Computed values

| compound | space group | case | theory | remark | formation energy with Fermi level at valence band top (charge +2) [eV] | formation energy with Fermi level at valence band top (charge +1) [eV] | formation energy with Fermi level at valence band top (charge 0) [eV] | formation energy with Fermi level at valence band top (charge -1) [eV] | formation energy with Fermi level in mid gap [eV] |
|---|---|---|---|---|---|---|---|---|---|
| γ-InSe | R3m | nickel interstitial, at the chemical-potential limit giving the lowest formation energy, Δμ(Ni) = 0 eV (elemental reference) | r2SCAN+rVV10 with HSE06 band edges | a lower state may be missing; not checked against measurements | 1.23 | 0.81 | 1.15 | 3.07 | 1.15 |